{"compound": "GaAl₂C", "space_group": "P6₃/mmc", "method": "PBEsol", "remark": "doubtful", "DOS near E_F (about ±0.4 eV) [states/eV per atom]": 0.254}
{"compound": "InGa₃Se₃S", "system": "point defect Fe(Ga) (next to 1 In, 1 S and 2 Se) in a sheet, 1-in-12 replacement", "method": "r2SCAN+rVV10", "IP [eV]": 5.54}
{"compound": "zincblende ZnO", "method": "HSE06", "calculated largest eigenvalue gap in the neighborhood of the Fermi level [eV]": 2.368, "calculated HOMO-LUMO gap [eV]": 2.368, "measured": "band gap = 3.27 eV (zinc blende)"}
{"compound": "Sc₂Sn", "space_group": "P4/nmm", "method": "r2SCAN", "calculated E_g [eV]": 0.00}
{"compound": "LiNbO3-type MgTiO₃", "space_group": "R3c", "method": "TPSS", "median energy of optical transitions [eV]": 6.500}
{"compound": "Ga2Al3P3Sb2", "space_group": "Imm2", "system": "neutral Sb vacancy, 30-atom cell", "method": "r2SCAN", "mean outward displacement of first-shell atoms from the defect site [Å]": -0.296, "maximum atomic displacement in the host lattice [Å]": 0.602}
{"compound": "Cd₃Zn₂S₃Te₂", "space_group": "Cm", "system": "point defect Hg(Cd) (site 2 of 3), 1-in-9 replacement", "method": "r2SCAN-L", "remark": "doubtful: it includes the strain energy of another functional's geometry", "substitution energy [eV]": 1.14}
{"compound": "Y₂ZrP₃ (100) surface", "space_group": "I4/mmm", "system": "3.9 Å thick", "method": "vdW-DF3-opt1", "DOS near E_F (about ±0.2 eV) [states/eV per atom]": 0.332}
{"compound": "TiVAl₂", "system": "thin film exposing the (100) face, t_film ≈ 8 Å, surface ∥ parent {110}_tet, In replacing the outermost Al", "method": "PBEsol", "⟨d_NN⟩ [Å]": 2.687, "thickness between the outermost atoms [Å]": 6.357, "d_NN between a substituted site and the rest of the film [Å]": 2.762}
{"compound": "Pt₄Ni₄Ga", "system": "thin film exposing the (100) face, film thickness ~8 Å, plane indexed on the ordered lattice, Fe replacing the outermost Ni atoms", "method": "LDA", "calculated E_g [eV]": 0.00}
{"compound": "Ti₂V₂W₃ (10-11) surface", "space_group": "R-3m", "system": "7.5 Å thick", "method": "HSE06", "DOS near E_F (about ±0.2 eV) [states/eV per atom]": 0.407, "DOS spin polarization near E_F [%]": 12.40, "highest spin moment of any atom [μ_B]": 2.294}
{"compound": "LiRaFeF₆ (11-20) surface", "space_group": "P312", "system": "8.0 Å thick", "method": "PBEsol", "IP [eV]": 6.43}
{"compound": "ZnCuMo₂O₈", "space_group": "P-1", "method": "PBEsol", "remark": "doubtful", "highest spin moment of any atom [μ_B]": 0.544}
{"compound": "LiRh₄GaO₈", "space_group": "F-43m", "system": "neutral point defect Ga(Li), 56-atom host supercell", "method": "HSE06", "calculated largest eigenvalue gap in the neighborhood of the Fermi level [eV]": 2.219, "calculated HOMO-LUMO gap [eV]": 0.000}
{"compound": "Mg₂NF (110) surface", "space_group": "I4₁/amd", "system": "4.4 Å thick", "method": "r2SCAN", "IP [eV]": 4.35}
{"compound": "PdAl", "space_group": "P2₁3", "system": "point defect As(Al), 1-in-16 replacement", "method": "HSE06", "remark": "doubtful", "substitution energy [eV]": 1.11}